DFT results

| Formula | Space group | System | Method | Remark | Result |
|---|---|---|---|---|---|
| rhombohedral Fe3GaO6 | R3, #146 | - | PBE+U | - | hole effective mass m_h* harmonically averaged over directions 1.810 m_0; largest local magnetic moment (spin contribution) 4.211 Bohr magnetons |
| matlockite ClFPb | - | P = 2 GPa | PBE | doubtful | hole effective mass m_h* harmonically averaged over directions 0.900 m_0 |
| h-BN | P63/mmc | -2% uniaxial strain along [11-20] | LDA | doubtful | hole effective mass m_h* harmonically averaged over directions 0.915 m_0 |
| orthorhombic KO6ScTi2 | Pmm2, #25 | - | PBEsol+U | doubtful | hole effective mass m_h* harmonically averaged over directions 2.181 m_0 |